First-principles data

Within HISS, a complex of an O vacancy and an Al dopant on a Hf site in monoclinic hafnium oxide in P2_1/c, #14 (on O bonded to 3 Hf at 2.08 Å on average, magnetization 1 μB per cell at charge +2 and 0 μB per cell at charge +1, not the lowest-energy form at charge +1) (remark: such values missed their lab check) is found to have an energy of the effective phonon mode at charge +2, 1D configuration coordinate for the +2/+1 transition of 22 meV, a reorganisation energy λ for q = +1, starting at the q = +2 equilibrium geometry of 1.77 eV, a dimensionless Huang–Rhys coupling constant S for the defect relaxing in charge state +1 from its charge +2 geometry of 54, an energy of the effective phonon mode at charge +1, 1D configuration coordinate for the +2/+1 transition of 30 meV and a PL band width W(0 K) for electron capture by the +2 state of 0.51 eV.

near-interface Ge dangling bond (back bonds: 2 Ge, 1 O) in Al2O3 on Ge(001) (0.9 Å into the Ge from interface 1, the upper (001) face of Ge against Al2O3, total charge 0, reaction: Ge• + H2 → Ge-H + H) was studied in RPBE (remark: one path at one site in one model; not checked against measurements), where its total-energy change from separated reactants to separated products equals 1.76 eV.

A complex of a Ta dopant on a Zr site and a C dopant on an O site in monoclinic zirconia (charge 0, spin 1/2, on the O site with 4 Zr at a mean 2.21 Å, about C1 symmetry, nucleus: Zr with 6 O at 2.04 to 2.31 Å and 1 C at 2.25 Å, 2.25 Å from the atom with the most spin) was studied in DD-PBE0 on HSE06 geometries (remark: this charge is never the stable one), where its ∫(ρ↑ − ρ↓) dV over the atom's Voronoi cell equals 0.028 electrons.

An Al dopant on an Y site in cubic yttrium oxide (charge -1, C1 but nearly C2 symmetry, atom: the defect's Al, with 4 O as neighbours) was studied in r2SCAN meta-GGA, where its ωE (stiffest axis, all other atoms clamped) equals 440 cm⁻¹, its second-highest vibrational wavenumber from the single-atom partial Hessian (all other atoms frozen) equals 415 cm⁻¹ and its single-atom vibrational frequency in the softest direction with all other atoms frozen equals 392 cm⁻¹.

A complex of an Y dopant on an Al site and a F dopant on an O site in corundum (alumina) (charge-state-specific ground-state geometry) was studied in DD-r2SCAN (remark: not checked against measurements), where its defect relaxation volume in charge state +1 at EF = E_VBM equals 13.9 Å^3, its Ω_rel for q = +1 with EF at the conduction-band minimum equals 21.9 Å^3, its linear strain dependence of the formation energy under in-plane biaxial tension on (001), defect charge +1, Fermi level pinned at the valence band edge equals -405 meV/%, its dE_f/dε for uniaxial stress ∥ [100] (ε > 0 in tension, q = +1, EF = E_VBM, min. over orientations) equals -159 meV/% and its formation energy change per unit tensile strain under [100] uniaxial stress, highest value over orientations, q = +1, EF at the valence band maximum equals -126 meV/%.

A complex of the Na interstitial and a C dopant on an O site in quartz (silica) in P3_221, #154 (charge 0, spin 1/2, about C1 symmetry, nucleus: Si with 3 O at 1.60 to 1.65 Å and 1 C at 1.85 Å, part of the defect, 1.85 Å from the atom with the most spin) was studied in PBEsol on HSE06 geometries (remark: the isotropic part lacks core polarization), where its isotropic HFCC of ²⁹Si equals 37.6 MHz and its axial component b of the ²⁹Si hyperfine tensor (A∥ = a + 2b) equals -1.20 MHz.

Within rev-vdW-DF2, the dissociation of adsorbed Si2H6 to adsorbed SiH3SiH2 and H on Ir(211) with 1.6 preadsorbed acetylacetonate ligands per nm² (1.82 nm² cell, acac: acetylacetonate) (remark: the layer has a lower arrangement that the search missed; the search may have missed a lower arrangement of the layer; the saddle is mainly another motion than the bond's breaking; a reactant or product has no intact minimum) is found to have a silicon-hydrogen distance in the activated complex (bond being broken) of 1.52 Å, an abs(ν_imag) at the TS, rigid slab of 17 cm⁻¹, a q_Bader(ads) at the TS of 0.03 e and a zero-point energy contribution to the forward activation barrier of -0.02 eV.

Within DD-PBE0 on HSE06 geometries, the Pt interstitial in gallium nitride (charge +1, spin 1/2, about C1 symmetry, nucleus: Ga with 4 N at 1.90 to 1.95 Å, 3.63 Å from the atom with the most spin) (remark: the isotropic part lacks core polarization) is found to have an isotropic hyperfine parameter a(⁶⁹Ga) of -20.6 MHz and an axial hyperfine coupling constant b of ⁶⁹Ga (with A∥ = a + 2b) of 1.28 MHz.